DFT results

formula; space group; case; functional; surface energy per unit area [J m⁻²]
AgV₄Te₈; F4̄3m; (001) face, 16.3 Å film; MACE-MPA-0 (machine-learned potential); 0.19